DFT results

pristine Al(111) after an uptake of 10.9 O atoms nm⁻², recoil ejection of Al from the surface, kick along the outward normal to Al, 9 Al-Al and 3 Al-O bonds to the surface, 0.68 Å below the highest atom, 0.83 nm² cell at 0 K, one trajectory at 9.519 eV recoil by r2SCAN molecular dynamics → rise of the Al (at 6.62 fs) 0.54 Å, rise of the Al (at 13.46 fs) 1.08 Å, rise of the Al (at 19.24 fs) 1.53 Å, rise of the Al (at 26.53 fs) 2.06 Å, rise of the Al (at 33.54 fs) 2.51 Å, rise of the Al (at 43.32 fs) 3.04 Å